Computed values

OH-terminated amorphous SiO2 (4.1 OH nm⁻²), etch step (*O)SiF3 + COF2(g) → *OCOF + SiF4(g) (COF2 breaking the last Si-O back bond; once the site has reacted with 2 HF), Si center with bond distances of 1.56, 1.57 and 1.57 Å to F and 1.60 Å to O before reaction, 1.60 Å bond cleaved, 1.45 nm² simulation cell
functional: HSE06-D3(BJ)//r²SCAN+rVV10
remark: not checked against measurements; a better way to the gas may need less; one patch of a glass that a learned potential made; one site of one small amorphous model; the surface is metastable, as it has a lower form
desorption energy of the gas-phase product: 0.28 eV